With r²SCAN ΔSCF, we obtain for interstitial H next to interstitial H in 2H-WSe2 (P63/mmc) (2H polytype, at the measured lattice, charge 0, atom: Se with 3 W at 2.50 to 2.52 Å, 2.2 Å from the defect) (remark: such values missed their lab check, which had only other elements) a Se 3d core-level shift (CLS) referenced to the ideal bulk crystal of 0.05 eV, a Se 3d BE shift due to initial-state effects, relative to the perfect lattice of 0.04 eV and a final-state contribution to the Se 3d core-level shift relative to the perfect crystal of 0.01 eV.